First-principles data

CuScSeS (P3m1) by r²SCAN+rVV10 → calculated direct band gap 1.46 eV
Ca2PN3 (Cmce) by r2SCAN → calculated direct band gap 3.12 eV
calcite-type AlBO3 (R-3c) by HSE06 → calculated direct band gap 8.09 eV, density ρ 3.61 g/cc, signed distance to the hull of all other phases (positive above) 26 meV/atom
RbLaW2O8 (C2/m) by HSE06 → calculated direct band gap 5.22 eV, calculated Eg^SOC 5.14 eV
K2ZrGe2O7 (C2/c) by HSE06 → calculated direct band gap 5.97 eV, calculated Eg^SOC 5.94 eV
Rb2Sn2O3 (R-3m) by HSE06 → calculated direct band gap 1.65 eV, calculated Eg^SOC 1.55 eV
LiBiGe3Te5 (Cm) by HSE06 → calculated direct band gap 1.21 eV, calculated Eg^SOC 0.33 eV
(NH4)2Mg3(SO4)3(OH)2·2H2O (Cmc2_1) by HSE06 → calculated direct band gap 7.23 eV
SrLu2O4 (Pnma) by HSE06 → calculated direct band gap 5.32 eV, density ρ 8.50 g/cc, signed distance to the hull of all other phases (positive above) -13 meV/atom
RaZrO3 (Pm-3m) by HSE06 → calculated direct band gap 4.86 eV, calculated Eg^SOC 4.69 eV, density ρ 8.01 g/cc, signed distance to the hull of all other phases (positive above) -49 meV/atom
Ag2HgSnTe2S2 (C2) by HSE06 → calculated direct band gap 0.65 eV
Mg3MoO6 (R-3) by r²SCAN+rVV10 → calculated direct band gap 2.92 eV